Calculated properties

[B3LYP-D4/C-PCM with no outer waters] [Ba(NO3)(H2O)8]⁺ in aqueous solution, distorted capped square antiprismatic, singlet, ligand bound by 1 O; ligand, in any protonation state: nitrate: Ba–O(ligand) distance = 2.879 Å, shortest bond distance between barium and an aqua ligand = 2.807 Å, maximum Ba–O distance to coordinated water = 2.988 Å